Computed values

Formula & Symmetry & Case & Functional & Remark & Result \\
\hline
Pt2AgNiSi4 & Pm & +3% biaxial strain in the (001) plane, other dimensions held & BLYP & - & density of states within about 0.2 eV of the Fermi level 0.333 states/eV per atom \\
Zr$_{2}$NiSi$_{2}$ & Immm & lattice fixed to that of Zr$_{2}$PdSi$_{2}$ & GGA-PBEsol & - & density of states within about 0.2 eV of the Fermi level 0.800 states/eV per atom \\
α-CW$_{2}$ & P$\bar{3}$m1 & - & AM05 & - & density of states within about 0.2 eV of the Fermi level 0.454 states/eV per atom; mean Fermi velocity 7.028 10⁵ m/s \\
PtAgRu6 & P4/mmm & on the lattice of PtAgCu6 & GGA-PBEsol & - & density of states within about 0.2 eV of the Fermi level 1.058 states/eV per atom \\
K2AlF6 & P-3m1 & - & OFR2 & - & density of states within about 0.2 eV of the Fermi level 1.420 states/eV per atom \\
Ni2AgSn & Ama2 & - & TM & - & density of states within about 0.2 eV of the Fermi level 0.636 states/eV per atom \\
CuAl$_{6}$ & I4/mmm & (001) biaxial strain, ε = -2.25% & GGA-PBEsol & - & density of states within about 0.2 eV of the Fermi level 0.362 states/eV per atom; energy relative to the unstrained cell 6.683 meV/atom; mean in-plane stress, positive in tension -3.560 GPa \\
Ru$_{3}$Pt & Imm2 & sheared by +3% between the [100] and [010] axes & HSE & - & density of states within about 0.2 eV of the Fermi level 0.781 states/eV per atom; mean Fermi velocity 5.016 10⁵ m/s; energy relative to the unstrained cell 4.597 meV/atom; shear stress 3.575 GPa \\
V2PtNi3 & P4/mmm & - & GGA-PBEsol & - & density of states within about 0.2 eV of the Fermi level 1.219 states/eV per atom; shear modulus (Hill average) 88.15 GPa; Young's modulus (Hill average) 235.6 GPa; elastic constant C11 407.1 GPa; elastic constant C12 131.7 GPa; elastic constant C13 187.8 GPa \\
Ni$_{2}$CuZn & Fm$\bar{3}$m & - & r²SCAN & - & density of states within about 0.2 eV of the Fermi level 0.257 states/eV per atom; mean Fermi velocity 6.371 10⁵ m/s \\
Ag$_{3}$Al$_{5}$ & Cm & (001) biaxial strain, ε = +2% & r²SCAN & - & density of states within about 0.2 eV of the Fermi level 0.270 states/eV per atom; energy relative to the unstrained cell 6.519 meV/atom; mean in-plane stress, positive in tension 2.821 GPa \\
Ni$_{4}$CoAl$_{5}$ & P4/mmm & - & LDA (VWN) & doubtful & density of states within about 0.2 eV of the Fermi level 0.461 states/eV per atom \\